- Al$_5$GaP$_2$As$_3$Sb (Cm): SCAN (remark: doubtful: it includes the strain energy of another functional's geometry) energy of mixing from Ga6P2As3Sb and Al6P2As3Sb in the Cm structure 11.35 meV/atom